Calculated properties

1. tetragonal CaSiN2 (No. 122): DFT (PBEsol) Debye temperature (elastic) 700.3 K
2. tetragonal SnSi5 (No. 119): WC Debye temperature (elastic) 465.2 K
3. orthorhombic SrMg3Ga (No. 63): PET-MAD-S 1.6 (machine-learned potential) Debye temperature (elastic) 210.6 K
4. Sr2CaMoO6 (C2/m): HISS Debye temperature (elastic) 466.6 K
5. hexagonal HfAg2 (No. 191): N12 Debye temperature (elastic) 255.8 K
6. rhombohedral ScAlO3 (No. 161): DFT (PBEsol) Debye temperature (elastic) 780.3 K
7. triclinic Ag4Pb2S2Te3Se (No. 1): DFT (r2SCAN) Debye temperature (elastic) 130.9 K
8. monoclinic Pb3Zn2HgTe6 (No. 12): DFT (PBEsol) Debye temperature (elastic) 153.3 K
9. orthorhombic Cu2GeS2Te (No. 44): PBEsol+D3(BJ) Debye temperature (elastic) 282.6 K
10. orthorhombic In2Al2P3Sb (No. 25): PET-OMat-S+D3(BJ) (machine-learned potential) Debye temperature (elastic) 304.4 K
11. hexagonal K2Be2PAs (No. 187): DFT (PBEsol) Debye temperature (elastic) 428.0 K
12. trigonal SrAg2Se2 (No. 164): DFT-LDA Debye temperature (elastic) 179.8 K